Simulation summary

## Ag2PtBr6 (P-3)
r2SCAN+rVV10 results
ρ_calc: 6.48 g/cm³
formation energy ΔEcp relative to the most competing phases: 56 meV per atom
cohesive energy Ec: 2.73 eV per atom

## layered Li₂MnO₃
r2SCAN+U results
ρ_calc: 3.93 g/cm³
formation energy ΔEcp relative to the most competing phases: -82 meV per atom
expt.: density 3.868 g/cm³ (monoclinic C/2m, powder, pycnometry)

## PdTi₃S₆ (No. 157)
r2SCAN results
ρ_calc: 3.86 g/cm³
formation energy ΔEcp relative to the most competing phases: 40 meV per atom
cohesive energy Ec: 4.93 eV per atom

## stibiocolumbite (NbSbO₄)
r2SCAN results
ρ_calc: 5.67 g/cm³
formation energy ΔEcp relative to the most competing phases: -32 meV per atom
cohesive energy Ec: 5.69 eV per atom
expt.: density 5.728 g/cm³ (stibiocolumbite, calculated from X-ray cell)